Simulation summary

Q: What does harmonic transition-state theory on optB88-vdW//rev-vdW-DF2 give for dissociation of adsorbed SiH₂CH₃ into SiHCH₃* and H* on Si-terminated C54 TiSi₂(111) (remark: the same calculation in rev-vdW-DF2 missed its lab check on barriers)?
A: The lg(k_fwd/s⁻¹) at 200 °C is 9.1, the lg(k_fwd/s⁻¹) at 300 °C is 9.6, the lg(k_fwd/s⁻¹) at 400 °C is 10.0 and the log10(k_rev/s⁻¹) at 300 °C, per site at unit coverages is 8.2.

Task: estimate the LDA on r2SCAN+rVV10 geometries result for a wurtzite-phase Al₀.₆₇Sc₀.₃₃N (0001) layer between two grounded Ti-terminated TiN (111) contacts (12-cation-layer film, minority cations ordered in zigzag chains, NaCl-type TiN electrodes strained to the film's lattice, monodomain, sharp interfaces) (remark: not checked against measurements; the electrode is strained by up to 5.6%).
Answer: out-of-plane internal field E_int in the film (positive if parallel to the polarization) 3.4 MV/cm

Task: estimate the ωB97X-D3(BJ) result for gaseous TaCl3(NH2)⁻ (singlet, anion of: amidotrichlorotantalum).
Answer: ∠(Cl–Ta–N)_max 179 degrees

Q: What does HSE06-D3(BJ)//r2SCAN+rVV10 give for the reaction InCH3(g) + NH2* → NH(InH(CH3))* (insertion in a surface bond) at a surface Ga atom on otherwise H-terminated GaN(0001) (θ(H) = 3/4, H adsorbed on a neighbouring Ga atom, in-plane cell area 1.05 nm²) (remark: not checked against measurements; the surface rearranged as it relaxed)?
A: The adsorption energy before reaction, E(adsorbed) − E(separated) is -2.81 eV and the energy change on going from the separated reactants to the product is -1.51 eV.

Q: What does r2SCAN+rVV10 give for a free-standing α-Al₂O₃(112̄0) thin film (corundum, R3̄c, 8 cation layers) (indexing cell: 4.8 × 4.8 × 13.0 Å, adsorbates: none) (remark: not checked against measurements)?
A: The cation layer 1 effective coordination number (layers numbered from the surface, mean of top and bottom) is 4.5, the cation layer 2 effective coordination number (layers numbered from the surface, mean of top and bottom) is 5.8, the cation layer 3 effective coordination number (layers numbered from the surface, mean of top and bottom) is 5.8 and the cation layer 4 effective coordination number (layers numbered from the surface, mean of top and bottom) is 5.8.

Task: estimate the r2SCAN with HSE06 band edges result for interstitial arsenic in tetragonal barium titanate in P4mm (under the most favourable growth conditions for the dopant, Δμ_As = 0 eV relative to the elemental phase) (remark: the perfect host is probably unstable at 0 K; a lower state may be missing; an unsure finite-size correction; not checked against measurements).
Answer: E_f(q = +5, E_F = E_VBM) -3.89 eV

Q: What does HSE06 on r2SCAN geometries give for an O atom (bonded to 1 In and 3 Zn; 4.00 Å from the defect) at interstitial H (charge -1; as a hydroxyl; nearest metals Zn at 2.6 Å, In at 2.6 Å, In at 2.7 Å, Ga at 3.0 Å and Ga at 3.1 Å) in non-crystalline In–Ga–Zn oxide with [In]:[Ga]:[Zn] = 1:3:2 (remark: such values missed their lab check; a learned potential made the glass; metals trap two of the electrons, and in HSE06 such forms are almost never as stable as charge +1; the sign means little, as η is near 1)?
A: The ¹⁷O quadrupole coupling C_Q (eQV_zz/h) is -2.44 MHz.

Q: What does r2SCAN + transition-state theory with r2SCAN vibrations give for Pd2Al3 in P-3m1 (stoichiometric crystal) (remark: this method missed its lab check on diffusion in compounds; a lower path may exist)?
A: The in-plane (basal) diffusion activation energy Q of Pd at 300 °C (net atomic transport, not tracer) is 2.81 eV, the log10[D_Pd (cm² s⁻¹)] for net mass transport, not tracer diffusion, at 100 °C, ⊥ c is -37.5, the log10[D_Pd (cm² s⁻¹)] for net mass transport, not tracer diffusion, at 300 °C, ⊥ c is -24.3, the log10[D_Pd (cm² s⁻¹)] for net mass transport, not tracer diffusion, at 400 °C, ⊥ c is -20.6, the pre-exponential factor of the net-transport (non-tracer) diffusion coefficient of Pd in the basal plane is 2 cm²/s and the ΔV* for Pd diffusion ⊥ c (net transport, not tracer) is -0.18 atomic volumes.

Task: estimate the PBEsol + Boltzmann transport with a constant mean free path result for tetragonal Y₂Ni₂In in P4/mbm (r²SCAN geometry) (remark: the same calculation in r2SCAN missed its lab check; a component's sign depends on the scattering that is assumed).
Answer: low-field ordinary Hall constant at 295 K for a field applied along the a direction (positive if hole-like) 0.756 ×10⁻¹⁰ m³/C, weak-field ordinary Hall constant at 295 K for a c-axis field (positive if hole-like) -3.38 ×10⁻¹⁰ m³/C and directionally averaged low-field Hall coefficient R_0 at T = 295 K -0.624 ×10⁻¹⁰ m³/C

Task: estimate the PBE0-D3(BJ) result for the gas-phase reaction CH3CHCH2 → CH2CH + CH3 (remark: not checked against measurements).
Answer: ΔH_298K of reaction 417.9 kJ/mol and ΔS at 298 K and 1 bar 164 J/(mol K)

Task: estimate the r2SCAN-D4//ωB97X-D3(BJ) result for the gas-phase dissociative ionization e⁻ + BCl2(NHtBu) → BCl(NHtBu) + Cl⁺ + 2 e⁻ (remark: not checked against measurements).
Answer: 0 K thermochemical threshold energy 17.97 eV

Task: estimate the transition-state theory on r2SCAN+rVV10 result for the reaction HfCp(NMe2)3 → Hf(C5H5)(NMe2)2* + NMe2* (HfCp(NMe2)3 = (cyclopentadienyl)tris(dimethylamido)hafnium) at a full inhibitor layer of 3-hexyne (bound by hexyne → C6H9* + ½ H2; 3.2 per nm²) on bare Ru(0001) surface (1.57 nm² supercell, gas pressure 10 Pa) (remark: not checked against measurements; from a constrained structure, not a true saddle; the inhibitors move aside, over an unknown barrier; with estimated vibrations).
Answer: log10 A (s⁻¹), reaction from the adsorbed state, 250 °C 8.4 and log10 of the forward rate constant from the adsorbed state (s⁻¹) at 250 °C -24.8

Task: estimate the r²SCAN result for an In atom (with a share of the trapped electrons; neighbours O at 2.07, 2.16, 2.19 and 2.23 Å; nearest metal In at 2.94 Å; 2.0 Å from the defect) at an O vacancy (charge 0; the missing O was bonded to 3 In; nearest metals In at 1.6 Å, In at 2.0 Å, In at 2.2 Å, Ga at 3.0 Å and Zn at 3.2 Å) in non-crystalline In–Ga–Zn oxide with [In]:[Ga]:[Zn] = 4:2:3 (remark: such values missed their lab check, which had only other elements; a learned potential made the glass; the sign means little, as η is near 1).
Answer: ¹¹⁵In quadrupolar coupling constant C_Q -87 MHz and quadrupolar asymmetry parameter η_Q 0.96

Task: estimate the HSE06 on r2SCAN geometries result for an O atom (bonded to 1 In and 2 Ga at 1.86 to 2.20 Å) in reduced-density amorphous InGaZnO₄ (ρ = 5.53 g cm⁻³) (quenched sample no. 1, free of defects) (remark: such values missed their lab check; a learned potential made the glass).
Answer: ¹⁷O quadrupole coupling C_Q (eQV_zz/h) 4.38 MHz

Q: What does r2SCAN-D4//ωB97X-D3(BJ) give for the prereaction complex for gas-phase formation of CuHClI from CuCl and HI by oxidative addition (OA) (singlet state) (remark: not checked against measurements)?
A: The relative enthalpy at 298 K (vs. separated reactants) is -113.5 kJ/mol.

Task: estimate the scalar-relativistic Hartree-Fock result for the isolated neutral Be–Ir diatomic system (lowest state found, impact parameter b = 0, vs. E_cm) (remark: not checked against measurements).
Answer: closest-approach distance at 300 eV 0.585 angstrom, closest-approach distance at 1000 eV 0.3916 angstrom and closest-approach distance at 3000 eV 0.2506 angstrom